Calculated properties

Formula  Symmetry  Case  Method  Remark  Result
a-In-Ga-O (cation ratio In:Ga = 1:1)  -  O atom (bonded to 1 In and 2 Ga at 1.83 to 2.05 Å), pristine structure from quench run 4  HSE06 on r2SCAN geometries  such values missed their lab check; a learned potential made the glass  oxygen-17 quadrupolar coupling C_Q 6.06 MHz
TiN(111) covered by 2/3 ML O + 1/3 ML OH, both on the N sites that continue the bulk lattice  -  N atom (bonded to 2 H, and to Ti of the surface) of intact adsorbed NH2, at a coverage of 1.08/nm²  r2SCAN+rVV10  an idealized termination; at best metastable, as a reacted form is lower; a bond of the surface opens  bond length d(N-H) 1.01 Å; N–Ti(surf) bond length 1.89 Å; z − z(top heavy atom of the adsorbate-free surface) 2.5 Å
bare Mo(110) surface  -  Ga atom (in C2H6Ga; bonded to 2 C, and to 4 Mo of the surface) of the adsorbed product of the step GaMe3 → GaMe2* + Me*, at a coverage of 0.89/nm²  r2SCAN+rVV10  the product may have lower forms  distance from Ga to its nearest bonded C neighbour 1.97 Å; longest Ga–C bond length 2.05 Å; shortest Ga–Mo bond length to the surface 2.61 Å; longest Ga–Mo bond length to the surface 3.13 Å; z − z(top heavy atom of the adsorbate-free surface) 2.1 Å
insertion reaction SiH4 + GeH2 → GeH3SiH3 in the gas phase  -  -  ωB97M-V//ωB97X-D3(BJ)  -  quantum tunnelling correction factor at 100 °C from the Eckart model for the highest transition state 1; quantum tunnelling correction factor at 200 °C from the Eckart model for the highest transition state 1; quantum tunnelling correction factor at 300 °C from the Eckart model for the highest transition state 1; quantum tunnelling correction factor at 400 °C from the Eckart model for the highest transition state 1
wet-etch step in which H3PO4 in water breaks the Ge-Si bond of the SiGe cluster model Ge(SiH3)(OH)2-SiH3  -  3 extra explicit H2O, [etchant] = 1 M, direct route, no adduct  PBE0-D3(BJ)/SMD//B3LYP-D4  this method missed its lab check; no saddle was found, so a constrained structure stands in for it  G(TS1) − G(separated reactants) at 25 °C (forming Ge–O and breaking Ge–Si with H transfer) 149.5 kJ mol⁻¹
amorphous-phase HfO2, θ(F) = 6.7 nm⁻²  -  reaction Hf(acac)3* + F* → Hf vacancy + HfF(acac)3(g) at a top Hf atom (originally bonded to 5 F and 1 O), surface area of 1.19 nm² per cell  HSE06-D3(BJ)//r2SCAN+rVV10  not checked against measurements; a state may be metastable; crowded by its periodic images; one patch of a glass that a learned potential made; the surface is metastable, as it has a lower form  energy to desorb the etch product 4.71 eV
InN  P63mc, hexagonal  germanium on a nitrogen site at an I1-type (0001) stacking fault, q = -1  HSE06 on r2SCAN geometries  not checked against measurements  dopant segregation energy at the site closest to the fault plane, taken from the side of the polar fault with the lower dopant energy, negative values meaning segregation is favored -0.096 eV
amorphous Al2O3  -  reaction Al-O + H2S → Al-SH + H-O of one molecule with one Al-O bond, at one 1.77 Å bond picked for a low transition state, with the attacked Al bonded to 4 O, and the leaving O to 3 Al at angles of 91° and 138° to the bond  PBE0-D3(BJ) on r2SCAN+rVV10 geometries  a learned potential made the glass  calculated electronic gap of the cell at k = 0 before the gas molecule enters 6.23 eV; calculated Eg(Γ) of the cell in the reactant complex 6.27 eV